Simulation summary

ordered Sr0.25Ca0.75GeO3 (Pm); PBEsol; lattice parameter along the a axis 5.311 Å; cell length b 7.511 Å; c-axis length 5.320 Å; density ρ 5.402 g/cm3; mean NN distance 1.997 Å; lattice parameter β (conventional cell) 90.02 deg
Zn3AuPt4 (I4/mmm); r2SCAN; DOS within ~0.2 eV of E_F 0.285 states/eV per atom
Zn6NiCoRh4 (I4/mmm); MACE-MPA-0 (machine-learned potential); bulk modulus K 152 GPa
ordered In0.2Al0.8P0.4As0.6 (I-4m2); r2SCANh+SOC; calculated VBM–CBM gap 2.0 eV